DFT results

With rev-vdW-DF2, we obtain for an ordered monolayer of the alkyne C10H18 (R-C≡CH → RCC* + ½ H2, R = octyl) on bare Cu(111) substrate (grafting density 5.21 molecules/nm², 2 per simulation cell) a n(gauche) for the tail bonds of 0 per cell, a number of adsorbate–surface bonds averaged over the molecules of 4.5 per molecule and a mean molecule–substrate carbon–copper bond distance of 2.18 Å.